Calculated properties

SiAsTe3 (R-3, #148)
functional: r2SCAN+rVV10
elastic constant (C15): -5.6 GPa